r2SCAN+SOC gives a (0001)-oriented surface of C40 TaSi$_2$ (slab thickness = 6.6 Å) (remark: doubtful: it includes the strain energy of another functional's geometry) a γ$_{surf}$ of 2.5 J/m².
optB88-vdW predicts that the (10-10) surface of InVC2 (space group P63mc) (5.9 Å film) (remark: doubtful: it includes the strain energy of another functional's geometry) has a γ$_{surf}$ of 1.6 J/m².
GGA-PBE gives a (0 0 1)-oriented surface of W$_2$GeSi$_3$ (space group Imma) (slab thickness = 12.0 Å) a γ$_{surf}$ of 2.1 J/m².
GGA-PBEsol predicts that a (11-20)-oriented surface of greenockite (CdS) (slab thickness = 10.3 Å) has a γ$_{surf}$ of 0.4 J/m².